According to DFT-r2SCAN, rhombohedral BaNb$_2$V$_2$O$_{11}$ (No. 166) has a depth of the hole polaron level of 1.75 eV, an energy gain upon hole self-trapping of 0.76 eV and an energy level above the VBM of a hole self-trapped on O of 1.75 eV.
According to r2SCAN+rVV10, Mg4Te3Se (P-4m2) has a depth of the hole polaron level of 0.72 eV and an energy gain upon hole self-trapping of 0.01 eV.
At the r2SCAN+rVV10 level, orthorhombic Rb$_2$ErCl$_5$ (No. 62) shows a depth of the hole polaron level of 2.97 eV, an energy gain upon hole self-trapping of 1.15 eV and a hole hopping activation energy E$_a$ of 0.253 eV.
At the r2SCAN+rVV10 level, monoclinic BaZn(SeO$_3$)$_2$ (No. 14) shows a depth of the hole polaron level of 1.72 eV and an energy gain upon hole self-trapping of 0.635 eV.
At the DFT-r2SCAN level, Na2TeO4 (Pbcn) shows a depth of the hole polaron level of 2.83 eV and an energy gain upon hole self-trapping of 1.203 eV.
According to DFT-r2SCAN, AgTi2(PO4)3 (R-3c) has a depth of the hole polaron level of 1.84 eV and an energy gain upon hole self-trapping of 0.86 eV.
According to DFT-r2SCAN, hexagonal Li2O2 (P63/mmc) has a depth of the hole polaron level of 2.19 eV and an energy gain upon hole self-trapping of 0.83 eV.
At the DFT-r2SCAN level, LiBiP4O12 (C2/c) shows a depth of the hole polaron level of 2.73 eV and an energy gain upon hole self-trapping of 1.021 eV.
At the r2SCAN+rVV10 level, orthorhombic Te$_2$SeO$_7$ (No. 31) shows a depth of the hole polaron level of 1.50 eV and an energy gain upon hole self-trapping of 0.432 eV.
At the DFT-r2SCAN level, α-strontium metatantalate shows a depth of the hole polaron level of 2.13 eV and an energy gain upon hole self-trapping of 0.817 eV.
At the r2SCAN+rVV10 level, cubic calcium pyrotantalate (No. 227) shows a depth of the hole polaron level of 1.32 eV and an energy gain upon hole self-trapping of 0.492 eV.
According to DFT-r2SCAN, rhombohedral Sr$_2$CuO$_2$Br (No. 166) has a depth of the hole polaron level of 1.10 eV and an energy gain upon hole self-trapping of 0.50 eV.
At the DFT-r2SCAN level, triclinic samarium(III) selenite (No. 2) shows a depth of the hole polaron level of 1.97 eV and an energy gain upon hole self-trapping of 0.833 eV.
At the DFT-r2SCAN level, monoclinic Zn$_2$TeO$_5$ (No. 15) shows a depth of the hole polaron level of 1.45 eV and an energy gain upon hole self-trapping of 0.426 eV.
According to r2SCAN+rVV10, tetragonal rubidium bisulfide (No. 87) has a depth of the hole polaron level of 1.88 eV and an energy gain upon hole self-trapping of 0.41 eV.
According to DFT-r2SCAN, orthorhombic ordered W$_{0.5}$Mo$_{0.5}$O$_3$ (No. 38) has a depth of the hole polaron level of 1.04 eV and an energy gain upon hole self-trapping of 0.24 eV.
According to DFT-r2SCAN, ZrW2O8 (C2/c) has a depth of the hole polaron level of 2.05 eV and an energy gain upon hole self-trapping of 0.659 eV.
At the DFT-r2SCAN level, cubic Be$_4$TeO$_7$ (No. 216) shows a depth of the hole polaron level of 1.93 eV and an energy gain upon hole self-trapping of 0.66 eV.
According to r2SCAN+rVV10, orthorhombic NH$_4$PbI$_3$ (No. 62) has a depth of the hole polaron level of 0.95 eV and an energy gain upon hole self-trapping of 0.128 eV.
According to DFT-r2SCAN, trigonal CaSiTeO$_6$ (No. 149) has a depth of the hole polaron level of 2.20 eV and an energy gain upon hole self-trapping of 0.884 eV.
At the r2SCAN+rVV10 level, rhombohedral Ta$_2$W$_2$O$_{11}$ (No. 166) shows a depth of the hole polaron level of 1.69 eV, an energy gain upon hole self-trapping of 0.64 eV and an energy level above the VBM of a hole self-trapped on O of 1.69 eV.
At the DFT-r2SCAN level, BiTaO4 (P-1) shows a depth of the hole polaron level of 1.00 eV and an energy gain upon hole self-trapping of 0.305 eV.
According to DFT-r2SCAN, SrTiGeO5 (P21/c) has a depth of the hole polaron level of 2.29 eV and an energy gain upon hole self-trapping of 0.996 eV.
At the DFT-r2SCAN level, monoclinic Na$_2$BaSi$_2$O$_6$ (No. 4) shows a depth of the hole polaron level of 2.41 eV and an energy gain upon hole self-trapping of 0.988 eV.